crystal, symmetry, functional, result
Tl3Nd2DyS6, C2/m, r2SCAN+rVV10, energy spacing of the two uppermost valence bands 1.06 eV
NaYPuCl6, P-31c, r2SCAN+U, distance between the nearest yttrium and chlorine atoms 2.65 Å; distance between the nearest sodium and chlorine atoms 2.78 Å; distance between the nearest plutonium and chlorine atoms 2.90 Å
Ac₃Nb₂N₅S₂, I4/mmm, r2SCAN shifted to the HSE06 gap, computed offset of the absorption onset above the band gap 0.24 eV; photon energy at which the direct absorption coefficient reaches 10 μm⁻¹ 1.67 eV; absorption coefficient at 589 nm from direct transitions 13 per μm; ideal PCE at 0.5 μm absorber thickness (direct transitions only) 18.9 %
KLaMgS₃, Pnma, r2SCAN + spin-orbit coupling, valence-band spin splitting Δv 0.00 meV; VB spin-splitting coefficient α 0.00 eV Å; spin splitting of the conduction band 0.00 meV; spin-splitting coefficient α for conduction electrons 0.00 eV Å
InSn₂Bi, I4/mmm, r2SCAN+rVV10, "tin 5p occupation number per atom 2.4; tin 5p band centre (filled states only, Fermi level at zero) -2.77 eV; bismuth 6s occupation number per atom 1.7; bismuth 6s band centre (filled states only, Fermi level at zero) -10.91 eV; bismuth 6p occupation number per atom 3.1; bismuth 6p band centre (filled states only, Fermi level at zero) -2.84 eV"
V₄Cr₃Co, Pmmm, r2SCAN, N_3d(EF) of V in states/(eV·V atom) 0.51; N_3d(EF) of Cr in states/(eV·Cr atom) 0.30; N_3d(EF) of Co in states/(eV·Co atom) 0.31
Li4MnTaO6, C2, HSE06, computed minimum direct energy gap 2.80 eV; computed band gap in the presence of spin-orbit coupling 2.63 eV
LaAu2Sn2, I4/mmm, r2SCAN, reflectivity for light of wavelength 450 nm 56 %; reflectivity for light of wavelength 550 nm 56 %; reflectivity for light of wavelength 633 nm 57 %; reflectivity for light of wavelength 650 nm 58 %